HfZrTiSnO₈ (space group P2), 1 + 1 superlattice by PBEsol → formation energy -2.98 eV/atom
NbSe₂, isolated sheet, two layers, turned 180°, Se over Nb by SCAN → density of states within about 0.2 eV of the Fermi level 0.859 states/eV per atom
CuGaSeS (space group I2₁2₁2₁), 1 + 1 superlattice by PBE → formation energy -0.53 eV/atom
ordered Mo₀.₅W₀.₅N (space group P3m1), 4 + 4 superlattice by PBEsol → volume 9.9 Å³/atom
ordered Ba₀.₅Sr₀.₅Cl₂ (space group P4/mmm), 1 + 1 superlattice by r2SCAN → bulk modulus 35 GPa
In₂B₂N₂SbAs (space group R3m), 1 + 1 superlattice by r2SCAN → density of states within about 0.4 eV of the Fermi level 0.069 states/eV per atom
SnS₂, isolated sheet by PBE+D3(BJ) → lattice constant a 3.663 Å, mean distance to the nearest neighbour 2.585 Å, height between the outermost atoms 2.973 Å
Ga₃SbAs₂ (space group P3m1) by r2SCAN (remark: doubtful: it includes the strain energy of another functional's geometry) → formation energy -0.34 eV/atom